First-principles data

silicon-I, substitutional manganese impurity, charge +1, spin 1, about Td symmetry, nucleus: Si with 3 Si at 2.35 Å and 1 Mn at 2.49 Å, 2.49 Å from the atom with the most spin, mean of 4 alike / PBEsol on HSE06 geometries (remark: may be spin-contaminated; the isotropic part lacks core polarization) / ²⁹Si a_iso 39.6 MHz / ²⁹Si anisotropic hyperfine parameter b (with A∥ = a + 2b) 7.27 MHz